First-principles data

We ran r²SCAN+rVV10 on atomic Br adsorbed on bare cubic TaN(100), distorted (coverage of 0.65 nm⁻²) (remark: the thin slab distorts; the surface is metastable, as it has a lower form) and found that its min. d(Br–Ta), adsorbate Br to surface Ta is 2.57 Å.